Calculated properties

Calculations on tetragonal Sc-Au-Hg compound ScAuHg (space group P4/mmm, No. 123) with r2SCAN yield a formation energy of -0.58 eV per atom.

With LDA, we obtain for tetragonal Co-Au-Ag-In compound CoAuAgIn (space group I-4m2, No. 119) (pressure: 6 GPa) a volume of 15.0 Å³/atom.